| formula | symmetry | system | theory | remark | result |
|---|---|---|---|---|---|
| MoNbBa$_{2}$O$_{6}$ | Fm-3m | - | DFT (PBEsol) | not the ground state | D(E) averaged from about 0.2 eV below to about 0.2 eV above E$_{F}$ 0.376 states/eV per atom; spin polarisation in the vicinity of the Fermi level 14.36 %; largest local magnetic moment (spin contribution) 0.178 μB |
| AlWGe | I4mm | - | DFT (PBEsol) | - | D(E) averaged from about 0.2 eV below to about 0.2 eV above E$_{F}$ 0.468 states/eV per atom; ⟨v$_{F}$⟩ 3.748 10⁵ m/s |
| SmKS$_{2}$ | R-3m | - | DFT (PBEsol) | - | D(E) averaged from about 0.2 eV below to about 0.2 eV above E$_{F}$ 2.165 states/eV per atom; ⟨v$_{F}$⟩ 0.509 10⁵ m/s; spin polarisation in the vicinity of the Fermi level 100 %; largest local magnetic moment (spin contribution) 5.153 μB |
| Pt$_{4}$MnNb$_{5}$ | P4/mmm | - | DFT-LDA | doubtful | D(E) averaged from about 0.2 eV below to about 0.2 eV above E$_{F}$ 0.939 states/eV per atom |
| Cd$_{2}$Au$_{2}$ScY | P4/mmm | -1.5% equibiaxial strain in (110) | r2SCAN meta-GGA | - | D(E) averaged from about 0.2 eV below to about 0.2 eV above E$_{F}$ 0.424 states/eV per atom; strain-induced change in total energy 5.960 meV per atom; average of the two in-plane principal stresses (tension taken as positive) -2.968 GPa |
| D1a Ni$_{4}$W | - | - | rev-vdW-DF2 | - | D(E) averaged from about 0.2 eV below to about 0.2 eV above E$_{F}$ 0.927 states/eV per atom |
| CuNi$_{2}$Rh$_{3}$ | P3m1 | - | r2SCAN meta-GGA | - | D(E) averaged from about 0.2 eV below to about 0.2 eV above E$_{F}$ 1.185 states/eV per atom; spin polarisation in the vicinity of the Fermi level -27.37 %; largest local magnetic moment (spin contribution) 0.915 μB |
| Pt$_{2}$WS$_{4}$Te$_{2}$ | C2/m | - | TASK | doubtful: a missing or small moment may come from starting with too little spin, or none | D(E) averaged from about 0.2 eV below to about 0.2 eV above E$_{F}$ 0.721 states/eV per atom |
| Ga$_{4}$MoVTi | I-4m2 | - | LDA+SOC | - | D(E) averaged from about 0.2 eV below to about 0.2 eV above E$_{F}$ 0.634 states/eV per atom |
| W$_{2}$N$_{3}$Br$_{3}$ | Pm | - | r2SCAN+rVV10 | - | D(E) averaged from about 0.2 eV below to about 0.2 eV above E$_{F}$ 0.342 states/eV per atom |
| Ni$_{3}$Cu$_{3}$Co$_{2}$ | Pm | - | DFT-LDA | - | D(E) averaged from about 0.2 eV below to about 0.2 eV above E$_{F}$ 1.042 states/eV per atom; spin polarisation in the vicinity of the Fermi level -67.88 %; largest local magnetic moment (spin contribution) 1.600 μB |
| LaPd3B | Pm-3m | on the lattice of YbPd3B | DFT (PBEsol) | doubtful | D(E) averaged from about 0.2 eV below to about 0.2 eV above E$_{F}$ 0.882 states/eV per atom |
| Pt$_{4}$Ba$_{2}$GeSb$_{3}$ | P-4m2 | - | LAK | doubtful | D(E) averaged from about 0.2 eV below to about 0.2 eV above E$_{F}$ 0.513 states/eV per atom |
| IrTa$_{9}$ | C2/m | - | DFT (PBEsol) | - | D(E) averaged from about 0.2 eV below to about 0.2 eV above E$_{F}$ 0.912 states/eV per atom |
| CuBa$_{2}$O$_{2}$Cl$_{2}$ | I4/mmm | - | r2SCAN+rVV10 | - | D(E) averaged from about 0.2 eV below to about 0.2 eV above E$_{F}$ 0.124 states/eV per atom |
| δ-Al$_{3}$Pd$_{2}$ | P-3m1 | -1% [1-100] uniaxial strain | rSCAN | - | D(E) averaged from about 0.2 eV below to about 0.2 eV above E$_{F}$ 0.215 states/eV per atom |
| Al$_{8}$Nb | I4/mmm | - | DFT (PBEsol) | - | D(E) averaged from about 0.2 eV below to about 0.2 eV above E$_{F}$ 0.587 states/eV per atom |
| Fe5Pt3 | I-4m2 | at 1.5 GPa | DFT (PBEsol) | - | D(E) averaged from about 0.2 eV below to about 0.2 eV above E$_{F}$ 1.020 states/eV per atom; spin polarisation in the vicinity of the Fermi level -30.35 %; largest local magnetic moment (spin contribution) 2.855 μB |
| ZnV$_{2}$CrN | P4/mmm | - | r2SCAN meta-GGA | doubtful | D(E) averaged from about 0.2 eV below to about 0.2 eV above E$_{F}$ 0.767 states/eV per atom; spin polarisation in the vicinity of the Fermi level 20.00 %; elastic tensor component C$_{11}$ 135.2 GPa; elastic tensor component C$_{12}$ 229.7 GPa; elastic tensor component C$_{13}$ 148.2 GPa; elastic tensor component C$_{33}$ 204.7 GPa |
| Au$_{2}$Rh$_{5}$Mn | I4/mmm | - | DFT (PBEsol) | not the ground state | D(E) averaged from about 0.2 eV below to about 0.2 eV above E$_{F}$ 1.019 states/eV per atom; spin polarisation in the vicinity of the Fermi level 28.63 %; Hill-averaged shear modulus G$_{H}$ 102.5 GPa; E$_{Hill}$ 268.2 GPa; elastic tensor component C$_{11}$ 343.7 GPa; elastic tensor component C$_{12}$ 187.8 GPa |
| Y4Co3Zn | Pmm2 | - | DFT (PBEsol) | - | D(E) averaged from about 0.2 eV below to about 0.2 eV above E$_{F}$ 1.046 states/eV per atom; spin polarisation in the vicinity of the Fermi level -23.20 %; largest local magnetic moment (spin contribution) 0.750 μB |
| Hg$_{3}$K$_{2}$FrSb$_{2}$ | R-3m | - | r2SCAN meta-GGA | - | D(E) averaged from about 0.2 eV below to about 0.2 eV above E$_{F}$ 0.944 states/eV per atom |
| AgSc$_{2}$ | I4/mmm | - | DFT (PBEsol) | - | D(E) averaged from about 0.2 eV below to about 0.2 eV above E$_{F}$ 1.907 states/eV per atom; ⟨v$_{F}$⟩ 1.941 10⁵ m/s |
| MgHg2Se3 | P-3m1 | - | SCAN+rVV10 | - | D(E) averaged from about 0.2 eV below to about 0.2 eV above E$_{F}$ 0.411 states/eV per atom |